With transition-state theory on r²SCAN+rVV10, we obtain for trimethylindium adsorbed on a full inhibitor layer of (dimethylamino)trimethylsilane (bound by SiMe3(NMe2) + H* → SiC3H9* + C2H7N; 2.5 per nm²), less one molecule per cell, on amorphous HfO2 film surface with an areal OH density of 6.7/nm² (1.19 nm² supercell, gas pressure 10 Pa) (remark: not checked against measurements; one patch of a glass that a learned potential made; with estimated vibrations) a log10 of the equilibrium fractional coverage by the intact molecule at 250 °C, ignoring reactions of -3.8.

With r²SCAN+rVV10, we obtain for the reaction Ru(EtCp)* + H2 → RuH* + EtCpH on amorphous WO3 with 4.1 OH per nm² (a model of tungsten's native oxide), carrying the product of O-H* + Ru(EtCp)(NC4H4) → O-Ru(EtCp)* + pyrrole (supercell area of 1.46 nm²) (remark: one patch of a glass that a learned potential made; the reference surface relaxed to a lower form) a Bader charge on the reacting Ru atom in the transition state of 0.93 e.

Calculations on bis(ethylcyclopentadienyl)ruthenium adsorbed on a full inhibitor layer of ethanethiol (bound by EtSH → C2H5S* + ½ H2; 5.0 per nm²) on bare TiN(100) (1.78 nm² cell, gas at 10 Pa) with transition-state theory on rev-vdW-DF2//r²SCAN+rVV10 (remark: not checked against measurements; with estimated vibrations) yield a log10 of the equilibrium fractional coverage by the intact molecule at 250 °C, ignoring reactions of -10.0.

Calculations on H2 adsorbed on a full inhibitor layer of aniline (bound by aniline → C6H6N* + H*; 1.4 per nm²) on dried amorphous SiO2, with strained, exposed Si and 1.4 free OH per nm² (1.45 nm² cell) with r²SCAN+rVV10 (remark: one patch of a glass that a learned potential made; the slab has a lower form) yield a dipole moment change per cell upon adsorption (positive end outward = positive) of 0.00 e Å, a ZPVE contribution to the adsorption energy of 0.06 eV and an entropy change on adsorption (harmonic approximation, 250 °C, 1 bar) of -78 J/(mol K).

Calculations on methoxo(methyl)bis(methylcyclopentadienyl)hafnium adsorbed on a full inhibitor layer of butanethiol (bound by BuSH → C4H9S* + ½ H2; 6.1 per nm²), less one molecule per cell, on bare W(110) slab (1.48 nm² supercell, gas pressure 10 Pa) with transition-state theory on optB88-vdW//r²SCAN+rVV10 (remark: not checked against measurements; the reference layer relaxed to a lower form; with estimated vibrations) yield a log10 of the equilibrium fractional coverage by the intact molecule at 250 °C, ignoring reactions of -6.5.

Calculations on tricarbonyl(trimethylenemethane)ruthenium adsorbed on a full inhibitor layer of 1,2,4-triazole (bound by triazole → C2H2N3* + ½ H2; 5.4 per nm²) on bare Cu(111) slab (supercell area of 1.48 nm²) with transition-state theory on optB88-vdW//r²SCAN+rVV10 (remark: not checked against measurements; with estimated vibrations) yield a log10 k_des (k_des in s⁻¹) for desorption of the intact molecule at 150 °C of 12.0.

With transition-state theory on rev-vdW-DF2//r²SCAN+rVV10, we obtain for TiCl4 adsorbed on a full inhibitor layer of (dimethylamino)trimethylsilane (bound by SiMe3(NMe2) + H* → SiC3H9* + C2H7N; 3.4 per nm²) on amorphous TiO2 film surface with an areal OH density of 4.1/nm² (supercell area of 1.46 nm²) (remark: not checked against measurements; one patch of a glass that a learned potential made; with estimated vibrations) an Arrhenius activation energy Ea,des for desorption of the intact molecule, T = 250 °C of 0.64 eV, a log10 k_des (k_des in s⁻¹) for desorption of the intact molecule at 150 °C of 10.7 and a log10 k_des (k_des in s⁻¹) for desorption of the intact molecule at 250 °C of 12.2.

With rev-vdW-DF2//r²SCAN+rVV10, we obtain for the reaction aniline → NHPh* + H* (by N-H scission, on the surface's metal atoms) on bare TaN(100) (cubic, distorted) (supercell area of 1.54 nm²) (remark: not checked against measurements; a structure isn't fully relaxed; its electronic state is in doubt; the ideal slab's distortion is peculiar to this cell) an E(adsorbed products) − E(separated reactants) of -2.10 eV.

Calculations on the reaction Ge-H* + B2H6 → Ge-B2H5* + H2 on Ge(100)-(2×1), with one H on each dimer atom (1.28 nm² cell, gas at 10 Pa) with transition-state theory on HSE06-D3(BJ)//r²SCAN+rVV10 (remark: r2SCAN+rVV10 missed its lab check on sticking probabilities; a higher saddle may lie on the way; other bonds change too; the saddle may be that of another motion) yield an Arrhenius activation energy of the reaction from the adsorbed state at 250 °C of 1.24 eV, a log k (base 10, k in s⁻¹) for the surface reaction from the adsorbed state at 250 °C of -0.2, a decadic logarithm of the reverse reaction rate constant, k in s⁻¹, at 250 °C of -1.5 and a log10 of the reaction probability at 250 °C of -12.9.

Calculations on the reaction Co(CO)2* + H2 → Co(CO)(H2)* + CO (with the co-reactant's H-H bond parted) on amorphous Al2O3 with 7.2 OH per nm² after the reaction O-H* + CoCp(CO)2 → O-Co(CO)2* + CpH (supercell area of 1.11 nm²) with r²SCAN+rVV10 (remark: not checked against measurements; one patch of a glass that a learned potential made; the slab has a lower form) yield a net reaction energy with reactants and products at infinite separation of 1.40 eV.

With transition-state theory on optB88-vdW//r²SCAN+rVV10, we obtain for the reaction C3H9OSi* + H* → C3H10OSi at a full inhibitor layer of (dimethylamino)trimethylsilane (bound by SiMe3(NMe2) + H* → SiC3H9* + C2H7N; 2.3 per nm²) on hydroxylated rutile SnO2(110), with 4.7 terminal OH and 4.7 bridging OH per nm² (supercell area of 1.29 nm²) (remark: r2SCAN+rVV10 missed its lab check on layers' densities and losses; sensitive to the slab's thickness) an EA (Arrhenius) for volatile product desorption at 250 °C of 2.11 eV and a lg(k_des/s⁻¹) for gaseous product desorption, T = 250 °C of -1.5.

With r²SCAN+rVV10, we obtain for tricarbonyl(trimethylenemethane)ruthenium adsorbed on a full inhibitor layer of butylsilane (bound by SiH3(nBu) → SiC4H10* + H2; 6.3 per nm²) on bare Ru(0001) (1.57 nm² cell) (remark: not checked against measurements; the reference layer relaxed to a lower form) a molecular adsorption energy (negative if bound) of -0.39 eV.